First-principles data

GaF3(01-12) at its fivefold site, ligand transfer F* + HCl → Cl* + HF, which hands Cl to a top Ga atom (originally bonded to 5 F), simulation cell with a 2.01 nm² cross-section parallel to the surface; rev-vdW-DF2//r²SCAN+rVV10 (remark: not checked against measurements; the ligand ends on another atom); reaction energy (from the separated reactants to the separated products): -0.24 eV
dissociation of adsorbed BH3 into adsorbed BH2 and H on Br-precovered Mo(110) (6.2 Br atoms per nm²), 1.12 nm² of surface per periodic cell; RPBE//rev-vdW-DF2 (remark: not checked against measurements); reaction energy (each species adsorbed separately): -0.27 eV
the reaction SiHN(C(CH3)(NCH(CH3)2))(CH(CH3)2)* → iPr-amd* + SiH* on Si-terminated CoSi2(111), iPr-amd: N,N'-diisopropylacetamidinate; rev-vdW-DF2 (remark: not checked against measurements); reaction energy (each species adsorbed separately): -0.11 eV
non-crystalline SiO2 with 4.1 surface OH groups per square nanometer, reaction [C7H17NO2Si]H* + Hf(NMe2)4 → [C7H17NO2Si]Hf(NMe2)3* + HNMe2 (Hf(NMe2)4 = tetrakis(dimethylamido)hafnium) at a full inhibitor layer of (3-aminopropyl)triethoxysilane (bound by APTES + H* → SiC7H18NO2* + C2H6O; 1.4 per nm²), cell footprint 1.45 nm²; ωB97M-V//r²SCAN+rVV10 (remark: not checked against measurements; one patch of a glass that a learned potential made; the slab has a lower form); reaction energy (from the separated reactants to the adsorbed products): -1.17 eV; reaction energy (from the separated reactants to the separated products): -0.32 eV
conversion of CH* + O* to OH* + C* on the Ir(211) slab; rev-vdW-DF2 (remark: not checked against measurements); reaction energy (each species adsorbed separately): 0.34 eV
elementary step CH3CH2C(O)CHCHCHC* + * → CH3CH2C(O)CHCCHC* + H* on Ru(0001); RPBE//rev-vdW-DF2 (remark: not checked against measurements); reaction energy (each species adsorbed separately): -0.18 eV
CH3NH2* dissociation into CH2NH2* and H* on the Si-terminated C49-TiSi2(021) surface (a < c < b); r²SCAN+rVV10//rev-vdW-DF2 (remark: not checked against measurements); reaction energy (each species adsorbed separately): -0.54 eV
elementary step SiHN(CH3)2* + * → SiN(CH3)2* + H* on NiSi2(111) with Si termination; RPBE//rev-vdW-DF2 (remark: not checked against measurements); reaction energy (each species adsorbed separately): -0.16 eV
reaction Mo(N(CH3)2)(NH3)* → Mo(N(CH3)2)(NH2)* + H* on Mo/N-terminated β-Mo2N(001); r²SCAN+rVV10//rev-vdW-DF2 (remark: this method puts whole depositions too far uphill); reaction energy (each species adsorbed separately): -1.11 eV
Ir(CH2CHCH2)* ⟶ Ir(CH2CCH2)* + H* at the Si-terminated (011) facet of IrSi (lattice constants b < a < c); rev-vdW-DF2 (remark: this method puts whole depositions too far uphill); reaction energy (each species adsorbed separately): 0.71 eV
the reaction MoO2Cl2* + SiH3* → MoO2Cl* + SiH3Cl* on Mo/Si-terminated tetragonal MoSi2(110); r²SCAN+rVV10//rev-vdW-DF2 (remark: this method puts whole depositions too far uphill); reaction energy (each species adsorbed separately): 0.24 eV
hydroxylated α-Al2O3(0001), with 15.3 bridging OH per nm², reaction O-H* + O-Si(SiCl3)Cl2* → (O)2Si(SiCl3)Cl* + HCl (later ligand exchange; following O-H* + Si2Cl6 → O-Si(SiCl3)Cl2* + HCl; the grafted Si is bonded to one O and two OH of the surface; SiCl3 = trichlorosilyl), 1.37 nm² cell; RPBE//r²SCAN+rVV10 (remark: not checked against measurements; other bonds change too); reaction energy (to the separated products): 0.18 eV
TiCl* + H* → Ti* + HCl* on an Al-terminated Al3Ti(110) slab; rev-vdW-DF2 (remark: this method puts whole depositions too far uphill); reaction energy (each species adsorbed separately): 2.24 eV
bare (10-10) surface of β-Si3N4, etch step Br2(g) → Br (on 1 N) + Br (on 1 Si), with the surface's N-Si parted (Br2 breaking its Br-Br bond), computational cell spanning 1.32 nm² in the surface plane; HSE06-D3(BJ)//r²SCAN+rVV10 (remark: not checked against measurements); reaction energy (from the separated reactants to the product): -3.58 eV
otherwise H-covered Si(001)-2×1, reaction H* + Br* → HBr(g) (recombinative desorption) at the two atoms of one dimer (Si-H and Ge-Br), 2.36 nm² cell; rev-vdW-DF2//r²SCAN+rVV10 (remark: not checked against measurements); reaction energy (to the separated products): 2.41 eV; reaction energy (to the adsorbed products, before desorption): 2.23 eV; desorption energy of the gaseous product: 0.17 eV
elementary step CH3CH2CHC* + * → CH3CHCHC* + H* on RuAl(100) with Al termination; optB88-vdW//rev-vdW-DF2 (remark: not checked against measurements); reaction energy (each species adsorbed separately): -0.14 eV
otherwise adsorbate-free Si(001)-(2×1), reaction AsH2* → AsH* + H* (decomposition of an adsorbed fragment; the group's H moves to a surface Si atom that is bonded to its site, and its As atom bonds to a surface Si atom that is bonded to its site) at neighbouring atoms of two dimers in one row (Si-AsH2 and Si-H), cell cross-section 2.36 nm² parallel to the surface; HSE06-D3(BJ)//r²SCAN+rVV10 (remark: not checked against measurements; a state with two lone dangling bonds may have a lower, spin-polarized form; the reference surface isn't in its lowest form); reaction energy: -0.44 eV
the reaction RhF2* → RhF* + F* on Rh(111); rev-vdW-DF2 (remark: this method puts whole depositions too far uphill); reaction energy (each species adsorbed separately): 0.21 eV
non-crystalline HfO2 with 6.7 surface OH groups per square nanometer, reaction O-H* + Hf(MeCp)2Me2 → O-Hf(MeCp)Me2* + MeCpH (Hf(MeCp)2Me2 = dimethylbis(methylcyclopentadienyl)hafnium) at a full inhibitor layer of aniline (bound by aniline + OH* → C6H6N* + H2O; 4.2 per nm²), less one molecule per cell,, cell footprint 1.19 nm²; optB88-vdW//r²SCAN+rVV10 (remark: not checked against measurements; a surface atom is drawn up, over an unknown barrier; one patch of a glass that a learned potential made); reaction energy (from the separated reactants to the adsorbed products): 1.16 eV; reaction energy (from the separated reactants to the separated products): 0.49 eV
elementary step SiICH3* + * → SiCH3* + I* on NbSi2(10-12) with Si termination; RPBE//rev-vdW-DF2 (remark: not checked against measurements); reaction energy (each species adsorbed separately): -0.98 eV
O-elimination step cyclo[CH(O)CHCHCHCHCHCHCH]* → cyclo[CHCHCHCHCHCHCHCH]* + O* on an Cu(111) slab; r²SCAN+rVV10//rev-vdW-DF2 (remark: not checked against measurements); reaction energy (each species adsorbed separately): -0.80 eV
SiI2CH2CHCH2* → CH2CHCH2* + SiI2* on Si-terminated RhSi(011) (MnP type, lattice parameters b < a < c); optB88-vdW//rev-vdW-DF2 (remark: not checked against measurements); reaction energy (each species adsorbed separately): -0.12 eV
decomposition of chemisorbed or physisorbed CH2CHCH to surface-bound CHCHCH and H on Hf/N-terminated HfN(100); RPBE//rev-vdW-DF2 (remark: not checked against measurements; the program warned about an electronic state); reaction energy (each species adsorbed separately): 0.19 eV